{"compound": "trigonal CMg₂NTi₄", "space_group": "P3̄m1", "system": "-3% uniaxial deformation along [0001], cell otherwise fixed", "method": "r2SCAN", "mean distance to the nearest neighbour [Å]": 2.322, "shortest distance from N to its first shell of neighbours [Å]": 2.079, "longest distance from N to its first shell of neighbours [Å]": 2.079}